{"formula": "freestanding (011)-oriented ZrO2 thin film 12 cation layers thick, cut from the ferroelectric orthorhombic Pca2_1 phase", "case": "c-axis polarization, 38 Å² cell, 3 H2O added to each surface, 1 H⁺ relocated from the positively poled to the negatively poled surface", "xc": "r2SCAN+rVV10", "remark": "not checked against measurements", "effective coordination number in cation layer 1 (counted from the polarization's positive face)": 6.3, "effective coordination number in cation layer 2 (counted from the polarization's positive face)": 6.9, "effective coordination number in cation layer 3 (counted from the polarization's positive face)": 6.8, "effective coordination number in cation layer 4 (counted from the polarization's positive face)": 6.7, "effective coordination number in cation layer 5 (counted from the polarization's positive face)": 6.8, "effective coordination number in cation layer 6 (counted from the polarization's positive face)": 6.8}
{"formula": "a free-standing (011) film of 8 cation layers cut from non-polar orthorhombic (Pbcn) Hf0.5Zr0.5O2", "case": "indexed on a 4.9 × 5.7 × 5.2 Å cell, Hf and Zr in alternate planes, bare", "xc": "r2SCAN+rVV10", "remark": "not checked against measurements", "effective coordination number in cation layer 1 (counted from the face with the higher vacuum level)": 4.5, "effective coordination number in cation layer 2 (counted from the face with the higher vacuum level)": 5.6, "effective coordination number in cation layer 3 (counted from the face with the higher vacuum level)": 5.9, "effective coordination number in cation layer 4 (counted from the face with the higher vacuum level)": 5.8, "effective coordination number in cation layer 5 (counted from the face with the higher vacuum level)": 5.8, "effective coordination number in cation layer 6 (counted from the face with the higher vacuum level)": 5.9}
{"formula": "freestanding (001)-oriented HfO2 thin film 6 cation layers thick, cut from the ferroelectric orthorhombic Pca2_1 phase", "case": "polar axis c, with 2 × (OH⁻ added on the positive face and H⁺ added on the negative face) per 26 Å² cell, faces named by its polarization as cut", "xc": "r2SCAN+rVV10", "remark": "not checked against measurements; the film left that phase as it relaxed, and what it became depends on the search", "effective coordination number in cation layer 1 (counted from the polarization's positive face)": 6.1, "effective coordination number in cation layer 2 (counted from the polarization's positive face)": 6.7, "effective coordination number in cation layer 3 (counted from the polarization's positive face)": 6.8, "effective coordination number in cation layer 4 (counted from the polarization's positive face)": 6.8, "effective coordination number in cation layer 5 (counted from the polarization's positive face)": 6.7, "effective coordination number in cation layer 6 (counted from the polarization's positive face)": 6.1}